Computed values

r2SCAN+U+rVV10 shifted to the HSE06 gap gives WOF3 (space group C2/m) a refractive index at a wavelength of 589 nm of 1.69.